Compound  Symmetry  Method  Shear modulus G [GPa]  Young's modulus [GPa]
SnHgAg2Se4  Pc  r²SCAN+rVV10  11  30
HfGeF8  Cccm  r²SCAN+rVV10  27  67
ZnPdYSi2  I-4m2  r2SCAN  70.4  177
Ti2NiBeP2  Pmn21  r2SCAN  102  257
EuCdPb  P63mc  r2SCAN  28  68
SnGaTi6  P-3m1  PBE  23  65
Tl4CsI5  R-3m  r²SCAN+rVV10  9  23
CrMg2N3  Cmc21  r2SCAN  41  110